Simulation summary

We ran DFT (PBEsol) on an NbOI2-type monolayer of NbOBr2 (at +4% strain along the metal-oxygen chain axis with the other axis held, relaxed from a polar start) (remark: the same calculation in r2SCAN+rVV10 missed its lab check) and found that its polar displacement of the metals along the metal-oxygen chain axis is 0.227 Å.
We ran DFT-LDA on a monolayer of NbOCl2 isostructural with NbOI2 (relaxed from a polar initial structure) (remark: the same calculation in r2SCAN+rVV10 missed its lab check) and found that its polar displacement of the metals along the metal-oxygen chain axis is 0.061 Å.